Calculated properties

[r2SCAN] V-Tc-Rh compound VTc2Rh (space group Cmcm): heat of formation = -0.18 eV per atom
[HSEsol] francium thallium scandium chloride (Fr2TlScCl6) (space group P2_1): heat of formation = -2.01 eV per atom
[r2SCAN+rVV10] beryllium metaphosphate (space group Fdd2): heat of formation = -2.50 eV per atom
[r2SCAN] ordered Cs0.25K0.5Li0.25Se (space group Ccce): heat of formation = -1.08 eV per atom
[r2SCAN] U2PS (space group R-3m): heat of formation = -1.58 eV per atom
[r2SCAN] lithium manganese scandium oxide (Li3MnScO5) (space group C2/m): heat of formation = -2.60 eV per atom
[HSEsol] rubidium platinum selenide (Rb2Pt3Se4) (space group C2/m): heat of formation = -0.70 eV per atom
[r2SCAN] CaSiB3 (space group Cmmm): heat of formation = -0.44 eV per atom